When Ta on Hf's site next to interstitial H in HfO2 [Pca21] (charge -1, spin 1/2, about C1 symmetry, nucleus: Hf with 7 O at 2.06 to 2.25 Å, 3.67 Å from the atom with the most spin) is calculated with r2SCAN on HSE06 geometries (remark: the electron may be partly the host's own), the site spin magnetisation (Voronoi-cell integration) is 0.003 electrons.
We ran HSE on a F_C-Ti_Si pair in 4H-silicon carbide [#186] (4H polytype, charge 0, spin 1/2, on the hexagonal site of Si and the quasi-cubic site of C, about Cs symmetry, nucleus: F with 1 Si at 1.62 Å and 1 Ti at 2.02 Å, part of the defect, 2.02 Å from the atom with the most spin) and found that its site spin magnetisation (Voronoi-cell integration) is 0.059 electrons and its N_p↑ − N_p↓ in the atom's PAW sphere is 0.026 electrons.